Task: estimate the AM05 result for NaTiFeBiO₆ (R3) (remark: doubtful: it includes the strain energy of another functional's geometry).
Answer: mixing enthalpy with respect to R3 NaFe₂BiO₆ and R3 NaTi₂BiO₆ 36.70 meV per atom